Calculated properties

crystal & case & method & remark & result \\
\hline
MoO2Cl2 adsorbed on Si-terminated tetragonal MoSi2(112) precovered with 16.9 Si per nm² & 1.24 nm² cell & optB88-vdW//rev-vdW-DF2 & the same calculation in rev-vdW-DF2 missed its lab check on clean surfaces; the surface itself rearranges; the layer rearranges into a lower form than its reference; the layer has a lower arrangement that the search missed & adsorbate binding energy (negative = attractive) -2.49 eV \\
H2/Mo5Si3(110) (Si-terminated) & - & optB88-vdW//rev-vdW-DF2 & the same calculation in rev-vdW-DF2 missed its lab check & adsorbate binding energy (negative = attractive) -0.07 eV \\
HN(CH3)2 adsorbed on Al-terminated γ-TiAl(110) & - & rev-vdW-DF2 & this method missed its lab check & adsorbate binding energy (negative = attractive) -1.15 eV; reaction energy to form it from the gases CH4, NH3 and H2 0.74 eV \\
MoO2Br2 adsorbed on Mo(321) already carrying 10.8 H adatoms per square nanometre & cell cross-section 1.11 nm^2 & RPBE//rev-vdW-DF2 & the same calculation in rev-vdW-DF2 missed its lab check on clean surfaces; it may split as it lands; a ligand has nearly left the adsorbed molecule & adsorbate binding energy (negative = attractive) -2.65 eV \\
SiCl4 adsorbate on Si(111) with a complete Si–OH termination layer & associative (non-dissociative) adsorption at 0.87 nm⁻² & HSE06-D3//r2SCAN+rVV10 & not checked against measurements; an idealized termination & electronic adsorption energy ΔE_ads, exothermic negative -0.40 eV \\
Ru(EtCp)2 adsorbed on bare cubic TaN(100), distorted & associative (non-dissociative) adsorption at 0.65 nm⁻² & r2SCAN+rVV10 & this method missed its lab check; the thin slab distorts; the surface is metastable, as it has a lower form & electronic adsorption energy ΔE_ads, exothermic negative -1.18 eV \\
CH2CHCHCH2 on the (111) surface of rhodium & - & rev-vdW-DF2 & this method missed its lab check & adsorbate binding energy (negative = attractive) -2.32 eV; formation energy (reference species: CH4(g), H2(g)) 2.45 eV \\
atomic N adsorbed on a free monolayer of MoS2, with one top S in 16 missing & 0.72 adsorbates per nm² & r2SCAN+rVV10 & not checked against measurements & electronic adsorption energy ΔE_ads, exothermic negative -5.89 eV; ΔE_ads relative to ½ N2(g) -1.10 eV \\